Computed values

Formula & Space group & Theory & E_f [eV/atom] \\
\hline
ZrAsF & P2_1/c & r2SCAN+rVV10 & -2.31 \\
Th8PaNi18Ir27 intermetallic & P6/mmm & r2SCAN & -0.56 \\
C5H4 & P2_1/m & r2SCAN+rVV10 & -0.08 \\
Ca3La2MgTa2O12 & P1 & r2SCAN & -3.41 \\
Ti2GeO5 & Pca2_1 & r2SCAN+U & -2.79 \\
ScTi2CN2 & Immm & r2SCAN & -1.66 \\
In2SnS5 & Cm & r2SCAN+rVV10 & -0.65 \\
Ca3TbAlTi3O12 & Ibca & B3LYP & -3.48 \\